Calculated properties

When tetrakis(ethylmethylamido)hafnium adsorbed on β-Si3N4(0001) surface with 6.0 Cl atoms and 6.0 NH groups per nm² (in-plane cell area 1.50 nm², pressure of the gas 10 Pa) is calculated with transition-state theory on rev-vdW-DF2//r2SCAN+rVV10 (remark: not checked against measurements), the base-10 logarithm of the equilibrium fractional coverage of the intact adsorbate at 250 °C, without reactions is -9.9.

When the reaction O-H* + MoCl5 → O-MoCl4* + HCl at a full inhibitor layer of (dimethylamino)dimethyl(octyl)silane (bound by SiMe2(nOct)(NMe2) + H* → SiC10H23* + C2H7N; 2.8 per nm²) on amorphous SiO2 with 4.1 OH per nm² (1.45 nm² cell) is calculated with r2SCAN+rVV10 (remark: an unconfirmed saddle; one patch of a glass that a learned potential made; the slab has a lower form), the transition-state H–Cl distance (reacting atoms) is 1.46 angstrom, the transition-state Mo–O distance (reacting atoms) is 2.09 angstrom, the transition-state O–H distance (reacting atoms) is 1.24 angstrom and the transition-state Mo–Cl distance (reacting atoms) is 3.05 angstrom.

We ran r2SCAN+rVV10 on the reaction MoCl5 → MoCl4* + Cl* at a full inhibitor layer of (3-aminopropyl)triethoxysilane (bound by APTES → SiC7H18NO2* + C2H5O*; 1.3 per nm²), less one molecule per cell, on bare W(110) surface (1.48 nm² of surface per supercell) (remark: not checked against measurements) and found that its ΔE‡ relative to the separated reactants is -7.06 eV, its activation barrier relative to the adsorbed state is 0.06 eV and its TS energy on the inhibited surface relative to that on the uninhibited surface, each at its best site is -0.30 eV.

We ran transition-state theory on rev-vdW-DF2//r2SCAN+rVV10 on the reaction WF5* + H2 → WHF4* + HF on amorphous HfO2 with 6.7 OH per nm², carrying the product of O-H* + WF6 → O-WF5* + HF (1.19 nm² cell, gas at 10 Pa) (remark: not checked against measurements; one patch of a glass that a learned potential made; the precursor's own reaction is doubtful) and found that its k_B T² d ln k/dT for the reaction from the adsorbed state at 250 °C is 1.61 eV, its log10 k_fwd (k_fwd in s⁻¹, adsorbed reactant) at 250 °C is -5.0, its common logarithm of the rate coefficient for the reverse process (per second) at 250 °C is 3.6, its E_a for desorption of the gaseous product (Arrhenius, 250 °C) is 0.28 eV, its 250 °C desorption rate constant of the gaseous product, as log10(k/s⁻¹) is 12.8 and its log10 of the reaction probability per impingement at T = 250 °C is -18.5.

When the reaction Ru(acac)3 → C15H20O6Ru* + H* (by C-H scission; Ru(acac)3 = tris(acetylacetonato)ruthenium) at a full inhibitor layer of bis(dimethylamino)dimethylsilane (bound by SiMe2(NMe2)2 → SiC6H17N2* + ½ H2; 1.9 per nm²) on bare Ru(0001) surface (in-plane cell area 1.57 nm², pressure of the gas 10 Pa) is calculated with transition-state theory on optB88-vdW//r2SCAN+rVV10 (remark: not checked against measurements; assumes that the H is carried off; with estimated vibrations), the log10 of the net turnover frequency in s⁻¹ at 150 °C, neglecting competing reactions is 1.0, the log10 of the net turnover frequency in s⁻¹ at 250 °C, neglecting competing reactions is -0.2 and the log10 of the net turnover frequency in s⁻¹ at 350 °C, neglecting competing reactions is -1.2.

We ran optB88-vdW//r2SCAN+rVV10 on the reaction MoO2Cl2 → MoOCl2* + O* at a full inhibitor layer of butanethiol (bound by BuSH → C4H9S* + ½ H2; 5.9 per nm²), less one molecule per cell, on bare Mo(110) surface (1.54 nm² of surface per supercell) (remark: not checked against measurements; from a constrained structure, not a true saddle; its electronic state is in doubt; the top may be a constrained point on the way into the layer) and found that its ΔE‡ relative to the separated reactants is -0.81 eV and its TS energy on the inhibited surface relative to that on the uninhibited surface, each at its best site is 3.82 eV.

We ran transition-state theory on rev-vdW-DF2//r2SCAN+rVV10 on the reaction RuCpEt(CO)2 → Ru(C5H5)Et(CO)* + CO* (RuCpEt(CO)2 = dicarbonyl(cyclopentadienyl)(ethyl)ruthenium) at a full inhibitor layer of butanethiol (bound by BuSH → C4H9S* + ½ H2; 5.6 per nm²) on clean TiN(100) surface (in-plane cell area 1.78 nm², pressure of the gas 10 Pa) (remark: not checked against measurements; a structure isn't fully relaxed; from a constrained structure, not a true saddle; its electronic state is in doubt; other bonds change too; the reference layer relaxed to a lower form; with estimated vibrations) and found that its log10 k_fwd (k_fwd in s⁻¹, adsorbed reactant) at 250 °C is -42.1.

When the reaction [C6H6N]* + Ru(EtCp)2 → EtCp* + [C6H6N]Ru(EtCp) (Ru(EtCp)2 = bis(ethylcyclopentadienyl)ruthenium) at a full inhibitor layer of aniline (bound by aniline → C6H6N* + ½ H2; 5.4 per nm²), less one molecule per cell, on bare Cu(111) (1.48 nm² cell, gas at 10 Pa) is calculated with transition-state theory on r2SCAN+rVV10 (remark: not checked against measurements; a higher saddle may lie on the way; a surface atom is drawn up, over an unknown barrier; an inhibitor lifts off the surface, over an unknown barrier; from a constrained structure, not a true saddle; the products lie above the transition state; with estimated vibrations), the log10 of the net turnover frequency in s⁻¹ at 150 °C, neglecting competing reactions is -44.1, the log10 of the net turnover frequency in s⁻¹ at 250 °C, neglecting competing reactions is -35.1 and the log10 of the net turnover frequency in s⁻¹ at 350 °C, neglecting competing reactions is -29.0.

When the reaction Ge-H* + SiH3Cl → Ge-Cl* + SiH4 on Si0.5Ge0.5(100)-(2×1):H (1 H per dimer atom) (1.22 nm² of surface per supercell) is calculated with optB88-vdW//r2SCAN+rVV10 (remark: r2SCAN+rVV10 missed its lab check on barriers; one random arrangement of the alloy), the activation barrier relative to the adsorbed state is 1.40 eV and the ΔE‡ relative to the separated reactants is 1.05 eV.

When the reaction PH2(tBu) → PH(tBu)* + H* (PH2(tBu) = (tert-butyl)phosphine) on Ge(100)-(2×1), with one H on each dimer atom (1.28 nm² cell, gas at 10 Pa) is calculated with transition-state theory on optB88-vdW//r2SCAN+rVV10 (remark: r2SCAN+rVV10 missed its lab check on sticking probabilities), the k_B T² d ln k/dT for the reaction from the adsorbed state at 250 °C is 0.92 eV, the log10 k_fwd (k_fwd in s⁻¹, adsorbed reactant) at 250 °C is 3.1, the common logarithm of the rate coefficient for the reverse process (per second) at 250 °C is 3.9 and the log10 of the one-way (forward) rate per site in s⁻¹ at 250 °C, with no reverse reaction is -5.6.

When the reaction MoO2(acac)2 → MoO2(acac)* + acac* (opening one of the surface's Si-Si bonds; MoO2(acac)2 = bis(acetylacetonato)dioxomolybdenum) on Si(100)-2×1:H, with a single H on every dimer atom (2.36 nm² of surface per supercell) is calculated with HSE06-D3(BJ)//r2SCAN+rVV10 (remark: r2SCAN+rVV10 missed its lab check on barriers; a higher saddle may lie on the way; an unconfirmed saddle), the activation barrier relative to the adsorbed state is 1.71 eV and the ΔE‡ relative to the separated reactants is 0.68 eV.

When the reaction HfCl4 → HfCl3* + Cl* at a full inhibitor layer of aniline (bound by aniline → aniline*; 0.9 per nm²) on amorphous Al2O3 with a surface F density of 7.2 nm⁻² (1.11 nm² of surface per supercell) is calculated with r2SCAN+rVV10 (remark: one patch of a glass that a learned potential made; the slab has a lower form), the transition-state Hf–F distance (reacting atoms) is 2.15 angstrom, the transition-state Cl–Al distance (reacting atoms) is 3.01 angstrom, the transition-state Hf–Cl distance (reacting atoms) is 2.49 angstrom and the transition-state F–Al distance (reacting atoms) is 1.73 angstrom.

We ran r2SCAN+rVV10 on the reaction O-H* + MoF6 → O-MoF5* + HF (with that O pulled off the surface in the product's settled form) on amorphous InGaZnO4 surface with an OH density of 6.9 nm⁻² (1.16 nm² of surface per supercell) (remark: this method missed its lab check on barriers; a lower, reacted state exists; includes a rearrangement of the surface; one patch of a glass that a learned potential made; other bonds change too; the slab has a lower form) and found that its activation barrier relative to the adsorbed state is 1.30 eV.

We ran transition-state theory on optB88-vdW//r2SCAN+rVV10 on trichloro(cyclopentadienyl)hafnium adsorbed on disordered RuO2 layer on Ru(0001), with 3.8 OH per nm² (a model of ruthenium's native oxide) (in-plane cell area 1.57 nm², pressure of the gas 10 Pa) (remark: not checked against measurements; a structure isn't fully relaxed; includes a change of the surface's moments; its electronic state is in doubt; one patch of a glass that a learned potential made) and found that its base-10 logarithm of the equilibrium fractional coverage of the intact adsorbate at 250 °C, without reactions is 0.0.